HSE06 on r2SCAN geometries run on melt-quenched amorphous InGaZnO4 (quench rate 3 K/ps), Ga atom (neighbours O at 1.87, 1.89 and 1.91 Å; H at 1.56 Å; nearest metal In at 2.91 Å; 1.53 Å from the defect) at an O vacancy holding one H (charge +1; as H on metal; the missing O was bonded to 1 Ga and 2 Zn; nearest metals Ga at 1.5 Å, Zn at 2.0 Å, Zn at 2.6 Å, Ga at 2.9 Å and Ga at 2.9 Å) (remark: such values missed their lab check; a learned potential made the glass; includes a lasting rearrangement of the glass; the sign means little, as η is near 1) finished: ⁷¹Ga C_Q = 21.9 MHz, EFG asymmetry parameter η = 0.90